DFT results

At the r2SCAN+rVV10 level, Ta₂Mo₂SeTe₇ [Pm] shows a mean distance from the Ta site to its 8 nearest neighbours of 2.857 Å.